Simulation summary

Q: What does DFT (r2SCAN) give for tetragonal OsTi2O6 (space group P-421m, No. 113)?
A: The largest atomic moment is 0.74 μB, the magnetisation is 0.00 T and the lead of parallel spins over the best other order is -130 meV per magnetic atom.